First-principles data

Crystal, Space group, Functional, net spin moment [μB per atom]
Ru₂SO₆, "P1, #1", r2SCAN+rVV10, 0.03
MgGeAs2, Pna21, r2SCAN+rVV10, 0.00